At the PBEsol level, diffusion of the pair of substitutional O and a vacancy on N sites along the (11-22) twin boundary in WC-type TaN (remark: not checked against measurements) shows a ΔEm ([1-100]) of 2.56 eV, a ΔEm ([11-2-3]) of 2.42 eV, a migration barrier along the easiest direction, referenced to bulk of -1.24 eV and a migration barrier in the easiest direction minus the bulk's, plus the segregation energy of -3.62 eV.
At the r2SCAN level, interstitial bromine diffusion in zinc-blende GaAs (path: the lowest for long-range travel, charge +1) shows a migration barrier of 1.09 eV.
At the optB86b-vdW on r²SCAN geometries level, vacancy-mediated cobalt diffusion in ZrSi2 (Cmcm) (substitutional on the Zr site, bound to V_Zr, lattice parameters c < a < b) (remark: not checked against measurements; activation energies built on it missed their lab check) shows a migration barrier Em (∥ [100]) of 3.58 eV, an upper bound on Em for in-plane migration in (010) of 3.71 eV, an upper bound on the migration barrier for three-dimensional diffusion of 5.15 eV and a peak energy of the highest impurity–vacancy exchange step, measured from the most strongly bound impurity–vacancy pair of 2.52 eV.
At the optB86b-vdW on r²SCAN geometries level, vacancy-mediated indium diffusion in RuSi (Pm-3m) (substitutional on the Si site, paired with V_Si) (remark: not checked against measurements; activation energies built on it missed their lab check) shows an Em (3D) of 2.14 eV and a peak energy of the highest impurity–vacancy exchange step, measured from the most strongly bound impurity–vacancy pair of 2.14 eV.
At the optB86b-vdW on r²SCAN geometries level, interstitial osmium diffusion in ZrN (Fm-3m) (remark: not checked against measurements) shows an Em (3D) of 0.44 eV, a transition-state solution energy of Os, highest saddle, vs. elemental bulk Os of 10.40 eV, a relative energy of the true interstitial configuration, referenced to the most stable configuration with the atom on a host site of 0.00 eV and a direct interstitial hopping barrier (no intermediate substitutional configuration) of 0.44 eV.
At the r2SCAN level, diffusion of the Cu vacancy along the Σ5 (310)[001] symmetric tilt grain boundary in θ-CuAl2 (remark: not checked against measurements) shows a ΔEm ([001]) of 1.08 eV, a ΔEm ([1-30]) of 1.98 eV, a migration barrier along the easiest direction, referenced to bulk of 0.24 eV and a migration barrier in the easiest direction minus the bulk's, plus the segregation energy of -0.01 eV.
According to RPBE, the Pd adatom on Si-terminated MnP-type PdSi(001) (ideal cut, lowest-energy termination) (remark: the same calculation in r2SCAN missed its lab check on pure metals' adatoms; its lowest form is 2 × Si vacancy plus 2 × Si adatom plus Pd adatom; a lower path may exist; a lower form of the defect may exist; may depend on the cell's size; this ideal face wouldn't be stable in equilibrium) has a migration energy Em for motion along [010] of 1.28 eV, a migration barrier along [010] relative to the lowest metastable state on the path of 1.05 eV, a transition state energy ETS along [010] with the unreconstructed defect as the energy zero of 0.67 eV, a migration barrier across [010] of 1.54 eV, a barrier height for diffusion across [010] (lowest metastable state on the path taken as zero) of 1.00 eV and an E‡ for migration at right angles to [010], relative to the unreconstructed defect configuration of 0.94 eV.
At the r2SCAN level, diffusion of the interstitial C along the coincidence interface of Si-terminated NiSi2(111) with Si-terminated 3C-SiC(111) (coincidence-site match of 9:13 surface cells, θ = 13.9°, SiC strain 2.9%, 2.9%) (remark: this method missed its lab check; an idealized interface; some host atoms leave their sites in the lowest form) shows a ΔEm ([-101]) of 1.84 eV, a ΔEm ([1-21]) of 1.84 eV, a migration barrier along the easiest direction, referenced to bulk of 1.27 eV and a migration barrier in the easiest direction minus the bulk's, plus the segregation energy of -0.60 eV.